Simulation summary

r2SCAN on HSE06 geometries predicts that the O-Nb pair (O_i–Nb_Zr) in baddeleyite (zirconium(IV) oxide) (charge -2, spin 1/2, about C1 symmetry, nucleus: O with 2 Zr at 2.05 to 2.08 Å and 1 Nb at 2.14 Å, 2.14 Å from the atom with the most spin) (remark: in a test radical the isotropic part was over 25% off the all-electron value) has an isotropic ¹⁷O hyperfine constant A_iso of -0.51 MHz and a uniaxial hyperfine constant b of the oxygen-17 nucleus (A∥ = a + 2b) of -2.36 MHz.

DD-PBE0 on HSE06 geometries predicts that the C-C pair (C_O–C_O) in beta-gallium sesquioxide (charge +1, spin 1/2, on the O site with 3 Ga at a mean 1.91 Å and the O site with 3 Ga at a mean 1.91 Å, about Ci symmetry, nucleus: O with 3 Ga at 1.83 to 1.95 Å, 2.72 Å from the atom with the most spin, mean of 2 alike) has an isotropic ¹⁷O hyperfine constant A_iso of -6.93 MHz, a uniaxial hyperfine constant b of the oxygen-17 nucleus (A∥ = a + 2b) of -3.13 MHz, a quadrupolar coupling constant χ of oxygen-17 of 5.14 MHz and a net spin within the atom's Voronoi cell of 0.018 electrons.

DD-PBE0 on HSE06 geometries gives a Cu substitutional on Y in bixbyite yttrium sesquioxide (charge +1, spin 1/2, on the Y site with 6 O at a mean 2.28 Å, about C1 symmetry, nucleus: O with 4 Y at 2.28 to 2.37 Å, 2.7 Å from the atom with the most spin) an isotropic ¹⁷O hyperfine constant A_iso of -20.9 MHz, a uniaxial hyperfine constant b of the oxygen-17 nucleus (A∥ = a + 2b) of -17.3 MHz, a quadrupolar coupling constant χ of oxygen-17 of -1.61 MHz and a net spin within the atom's Voronoi cell of 0.099 electrons.

PBEsol on HSE06 geometries predicts that a Mg substitutional on Al in theta-aluminum(III) oxide (charge +1, spin 1, on the Al site with 6 O at a mean 1.93 Å, about Cs symmetry, nucleus: O with 3 Al at 1.77 to 1.87 Å, 2.62 Å from the atom with the most spin, mean of 2 alike) has an isotropic ¹⁷O hyperfine constant A_iso of -3.77 MHz, a uniaxial hyperfine constant b of the oxygen-17 nucleus (A∥ = a + 2b) of -6.11 MHz, a quadrupolar coupling constant χ of oxygen-17 of 2.93 MHz and a net spin within the atom's Voronoi cell of 0.077 electrons.